DFT results

Ni migration by the vacancy mechanism in NiSi (Pnma) (self-diffusion, axes b < a < c, rich limits set by the pure elements or spontaneous vacancies, ignoring other compounds) was studied in DFT (r2SCAN) (remark: this method missed its lab check; an upper bound; diffusion in real samples may be far faster), where its activation energy of diffusion with equilibrium vacancies (Ni-rich) equals 4.60 eV and its activation energy of diffusion with equilibrium vacancies (Si-rich) equals 3.65 eV.
Within DFT (r2SCAN), Mo diffusion via vacancies in tetragonal copper dialuminide (I4/mcm) (Al-substitutional, in a pair with V_Al, rich limits at Δμi = 0 or zero vacancy formation energy, whichever is reached first, without other compounds) (remark: this method missed its lab check; diffusion in real samples may be far faster) is found to have an activation energy of diffusion with equilibrium vacancies (Cu-rich) of 2.05 eV and an activation energy of diffusion with equilibrium vacancies (Al-rich) of 2.28 eV.
Within optB86b-vdW on r2SCAN geometries, Pt migration by the vacancy mechanism in TaC (Fm-3m) (on C's site, paired with a vacancy of C, rich limits set by the pure elements or spontaneous vacancies, ignoring other compounds) (remark: the same calculation in r2SCAN missed its lab check; diffusion in real samples may be far faster) is found to have an activation energy of diffusion with equilibrium vacancies (Ta-rich) of 3.24 eV and an activation energy of diffusion with equilibrium vacancies (C-rich) of 3.84 eV.
Al diffusion via vacancies in orthorhombic dimolybdenum carbide (Pbcn) (replacing molybdenum, paired with a molybdenum vacancy, axes a < c < b, rich limits from the pure elements or spontaneous vacancy formation, competing compounds not considered) was studied in optB86b-vdW on r2SCAN geometries (remark: the same calculation in r2SCAN missed its lab check; diffusion in real samples may be far faster), where its activation energy of diffusion with equilibrium vacancies (Mo-rich) equals 5.27 eV and its activation energy of diffusion with equilibrium vacancies (C-rich) equals 4.99 eV.
Within PBEsol on r2SCAN geometries, La migration by the vacancy mechanism in WSi2 (I4/mmm) (on Si's site, paired with a vacancy of Si, rich limits set by the pure elements or spontaneous vacancies, ignoring other compounds) (remark: the same calculation in r2SCAN missed its lab check; may not be converged with the cell's size; an upper bound; diffusion in real samples may be far faster) is found to have an activation energy of diffusion with equilibrium vacancies (W-rich) of 1.18 eV and an activation energy of diffusion with equilibrium vacancies (Si-rich) of 1.84 eV.
Cu diffusion via vacancies in tetragonal Ti2CN (I41/amd) (alloy with ordered site occupancy, diffusing atom at a Ti lattice site, forming a pair with a missing Ti atom) was studied in DFT (r2SCAN) (remark: this method missed its lab check; diffusion in real samples may be far faster), where its activation energy of diffusion with equilibrium vacancies (against bulk Ti) equals 9.08 eV.
Within PBEsol on r2SCAN geometries, Fe diffusion via vacancies in cubic nickel monoaluminide (Pm-3m) (Al-substitutional, in a pair with V_Al, rich limits at Δμi = 0 or zero vacancy formation energy, whichever is reached first, without other compounds) (remark: the same calculation in r2SCAN missed its lab check; diffusion in real samples may be far faster) is found to have an activation energy of diffusion with equilibrium vacancies (Ni-rich) of 3.28 eV and an activation energy of diffusion with equilibrium vacancies (Al-rich) of 4.40 eV.
Within optB86b-vdW on r2SCAN geometries, Ag diffusion via vacancies in hexagonal ruthenium (P63/mmc) (substituting for Ru, as a complex with a vacant Ru site) (remark: the same calculation in r2SCAN missed its lab check on differences between solutes) is found to have an activation energy of diffusion with equilibrium vacancies of 4.80 eV and an activation energy of diffusion at a fixed vacancy concentration of 1.87 eV.
Cu diffusion via vacancies in hexagonal Ti2AlC (P63/mmc) (substituting for Al, as a complex with a vacant Al site) was studied in DFT (r2SCAN) (remark: this method missed its lab check; diffusion in real samples may be far faster), where its activation energy of diffusion with equilibrium vacancies (against bulk Al) equals 3.85 eV.
Within PBEsol on r2SCAN geometries, Li diffusion via vacancies in cubic titanium nitride (Fm-3m) (Ti-substitutional, in a pair with V_Ti, rich limits at Δμi = 0 or zero vacancy formation energy, whichever is reached first, without other compounds) (remark: the same calculation in r2SCAN missed its lab check; diffusion in real samples may be far faster) is found to have an activation energy of diffusion with equilibrium vacancies (Ti-rich) of 6.04 eV and an activation energy of diffusion with equilibrium vacancies (N-rich) of 3.50 eV.
Mn diffusion via vacancies in hexagonal tantalum disilicide (P6222) (Ta-substitutional, in a pair with V_Ta, rich limits at Δμi = 0 or zero vacancy formation energy, whichever is reached first, without other compounds) was studied in optB86b-vdW on r2SCAN geometries (remark: the same calculation in r2SCAN missed its lab check; an upper bound; a lower path may be missing; diffusion in real samples may be far faster), where its activation energy of diffusion with equilibrium vacancies (Ta-rich) equals 8.42 eV and its activation energy of diffusion with equilibrium vacancies (Si-rich) equals 7.06 eV.
Within RPBE on r2SCAN geometries, Ru diffusion via vacancies in hexagonal titanium silicon carbide (P63/mmc) (substituting for Si, as a complex with a vacant Si site) (remark: the same calculation in r2SCAN missed its lab check; a lower path may be missing; diffusion in real samples may be far faster) is found to have an activation energy of diffusion with equilibrium vacancies (against bulk Si) of 2.68 eV.
Within PBEsol on r2SCAN geometries, Mo diffusion via vacancies in cubic cobalt disilicide (Fm-3m) (Co-substitutional, in a pair with V_Co, rich limits at Δμi = 0 or zero vacancy formation energy, whichever is reached first, without other compounds) (remark: the same calculation in r2SCAN missed its lab check; a structure wasn't relaxed in its final electronic state; an upper bound; diffusion in real samples may be far faster) is found to have an activation energy of diffusion with equilibrium vacancies (Co-rich) of 3.79 eV and an activation energy of diffusion with equilibrium vacancies (Si-rich) of 2.06 eV.
Vanadium vacancy hopping in hexagonal vanadium nitride (P-6m2) (self-diffusion, X-rich limits taken at the pure elements or where vacancies form spontaneously, without other compounds of the system) was studied in PBEsol on r2SCAN geometries (remark: the same calculation in r2SCAN missed its lab check; diffusion in real samples may be far faster), where its activation energy of diffusion with equilibrium vacancies (V-rich) equals 7.58 eV and its activation energy of diffusion with equilibrium vacancies (N-rich) equals 4.82 eV.
Within optB86b-vdW on r2SCAN geometries, Ni migration by the vacancy mechanism in ZrN (Fm-3m) (on N's site, paired with a vacancy of N, rich limits set by the pure elements or spontaneous vacancies, ignoring other compounds) (remark: the same calculation in r2SCAN missed its lab check; diffusion in real samples may be far faster) is found to have an activation energy of diffusion with equilibrium vacancies (Zr-rich) of 3.02 eV and an activation energy of diffusion with equilibrium vacancies (N-rich) of 5.84 eV.
Ti diffusion via vacancies in cubic tungsten (Im-3m) (substituting for W, as a complex with a vacant W site) was studied in optB86b-vdW on r2SCAN geometries (remark: the same calculation in r2SCAN missed its lab check on differences between solutes), where its activation energy of diffusion with equilibrium vacancies equals 5.17 eV and its activation energy of diffusion at a fixed vacancy concentration equals 1.89 eV.
Ge diffusion via vacancies in tetragonal titanium trialuminide (I4/mmm) (Al-substitutional, in a pair with V_Al, rich limits at Δμi = 0 or zero vacancy formation energy, whichever is reached first, without other compounds) was studied in RPBE on r2SCAN geometries (remark: the same calculation in r2SCAN missed its lab check; an upper bound; diffusion in real samples may be far faster), where its activation energy of diffusion with equilibrium vacancies (Ti-rich) equals 2.57 eV and its activation energy of diffusion with equilibrium vacancies (Al-rich) equals 3.09 eV.
Within RPBE on r2SCAN geometries, Al diffusion via vacancies in trigonal ditungsten carbide (P-31m) (W-substitutional, in a pair with V_W, rich limits at Δμi = 0 or zero vacancy formation energy, whichever is reached first, without other compounds) (remark: the same calculation in r2SCAN missed its lab check; diffusion in real samples may be far faster) is found to have an activation energy of diffusion with equilibrium vacancies (W-rich) of 4.00 eV and an activation energy of diffusion with equilibrium vacancies (C-rich) of 3.95 eV.
Within optB86b-vdW on r2SCAN geometries, Ir migration by the vacancy mechanism in Rh (Fm-3m) (on Rh's site, paired with a vacancy of Rh) (remark: the same calculation in r2SCAN missed its lab check on differences between solutes) is found to have an activation energy of diffusion with equilibrium vacancies of 4.28 eV and an activation energy of diffusion at a fixed vacancy concentration of 2.23 eV.
W diffusion via vacancies in hexagonal hafnium (P63/mmc) (substituting for Hf, as a complex with a vacant Hf site) was studied in optB86b-vdW on r2SCAN geometries (remark: the same calculation in r2SCAN missed its lab check on differences between solutes), where its activation energy of diffusion with equilibrium vacancies equals 3.02 eV and its activation energy of diffusion at a fixed vacancy concentration equals 0.69 eV.
Si migration by the vacancy mechanism in Al3Sc (Pm-3m) (on Al's site, paired with a vacancy of Al, rich limits set by the pure elements or spontaneous vacancies, ignoring other compounds) was studied in RPBE on r2SCAN geometries (remark: the same calculation in r2SCAN missed its lab check; diffusion in real samples may be far faster), where its activation energy of diffusion with equilibrium vacancies (Al-rich) equals 2.19 eV and its activation energy of diffusion with equilibrium vacancies (Sc-rich) equals 1.60 eV.
Rh diffusion via vacancies in cubic molybdenum (Im-3m) (substituting for Mo, as a complex with a vacant Mo site) was studied in RPBE on r2SCAN geometries (remark: the same calculation in r2SCAN missed its lab check on differences between solutes), where its activation energy of diffusion with equilibrium vacancies equals 3.46 eV and its activation energy of diffusion at a fixed vacancy concentration equals 0.67 eV.
Within DFT (r2SCAN), Mo migration by the vacancy mechanism in Cu (Fm-3m) (on Cu's site, paired with a vacancy of Cu) (remark: this method missed its lab check on differences between solutes) is found to have an activation energy of diffusion with equilibrium vacancies of 1.96 eV and an activation energy of diffusion at a fixed vacancy concentration of 0.80 eV.
Within optB86b-vdW on r2SCAN geometries, Co diffusion via vacancies in hexagonal osmium (P63/mmc) (substituting for Os, as a complex with a vacant Os site) (remark: the same calculation in r2SCAN missed its lab check on differences between solutes) is found to have an activation energy of diffusion with equilibrium vacancies of 5.89 eV and an activation energy of diffusion at a fixed vacancy concentration of 2.58 eV.
Within optB86b-vdW on r2SCAN geometries, Co diffusion via vacancies in hexagonal rhenium (P63/mmc) (substituting for Re, as a complex with a vacant Re site) (remark: the same calculation in r2SCAN missed its lab check on differences between solutes) is found to have an activation energy of diffusion with equilibrium vacancies of 5.22 eV and an activation energy of diffusion at a fixed vacancy concentration of 1.88 eV.
Within optB86b-vdW on r2SCAN geometries, Si migration by the vacancy mechanism in MoSi2 (I4/mmm) (self-diffusion, rich limits set by the pure elements or spontaneous vacancies, ignoring other compounds) (remark: the same calculation in r2SCAN missed its lab check; may not be converged with the cell's size; diffusion in real samples may be far faster) is found to have an activation energy of diffusion with equilibrium vacancies (Mo-rich) of 2.10 eV and an activation energy of diffusion with equilibrium vacancies (Si-rich) of 2.79 eV.
Within optB86b-vdW on r2SCAN geometries, Li migration by the vacancy mechanism in Ti2N (P42/mnm) (on Ti's site, paired with a vacancy of Ti, rich limits set by the pure elements or spontaneous vacancies, ignoring other compounds) (remark: the same calculation in r2SCAN missed its lab check; diffusion in real samples may be far faster) is found to have an activation energy of diffusion with equilibrium vacancies (Ti-rich) of 5.89 eV and an activation energy of diffusion with equilibrium vacancies (N-rich) of 3.71 eV.
Within RPBE on r2SCAN geometries, Si migration by the vacancy mechanism in TiC (Fm-3m) (on Ti's site, paired with a vacancy of Ti, rich limits set by the pure elements or spontaneous vacancies, ignoring other compounds) (remark: the same calculation in r2SCAN missed its lab check; an upper bound; a lower path may be missing; diffusion in real samples may be far faster) is found to have an activation energy of diffusion with equilibrium vacancies (Ti-rich) of 7.85 eV and an activation energy of diffusion with equilibrium vacancies (C-rich) of 7.35 eV.
Cu diffusion via vacancies in hexagonal Ti2AlN (P63/mmc) (substituting for Al, as a complex with a vacant Al site) was studied in DFT (r2SCAN) (remark: this method missed its lab check; diffusion in real samples may be far faster), where its activation energy of diffusion with equilibrium vacancies (against bulk Al) equals 4.10 eV.
Within PBEsol on r2SCAN geometries, Ru diffusion via vacancies in hexagonal zirconium diboride (P6/mmm) (Zr-substitutional, in a pair with V_Zr, rich limits at Δμi = 0 or zero vacancy formation energy, whichever is reached first, without other compounds) (remark: the same calculation in r2SCAN missed its lab check; may not be converged with the cell's size; an upper bound; diffusion in real samples may be far faster) is found to have an activation energy of diffusion with equilibrium vacancies (Zr-rich) of 10.33 eV and an activation energy of diffusion with equilibrium vacancies (B-rich) of 7.08 eV.
Ag diffusion via vacancies in orthorhombic titanium disilicide (Fddd) (substitutional on the Ti site, paired with a Ti vacancy, a < b < c setting, chemical potentials limited by the elemental phases or spontaneous vacancy formation, competing compounds neglected) was studied in PBEsol on r2SCAN geometries (remark: the same calculation in r2SCAN missed its lab check; an upper bound; diffusion in real samples may be far faster), where its activation energy of diffusion with equilibrium vacancies (Ti-rich) equals 7.95 eV and its activation energy of diffusion with equilibrium vacancies (Si-rich) equals 5.94 eV.
Ru diffusion via vacancies in tetragonal Ta4N3 (I4/mmm) (on the Ta site next to a vacancy of Ta, ordered alloy, rich-limit μ from the elements or from spontaneous vacancy formation, ignoring other compounds) was studied in optB86b-vdW on r2SCAN geometries (remark: the same calculation in r2SCAN missed its lab check; diffusion in real samples may be far faster), where its activation energy of diffusion with equilibrium vacancies (Ta-rich) equals 4.29 eV and its activation energy of diffusion with equilibrium vacancies (N-rich) equals 3.49 eV.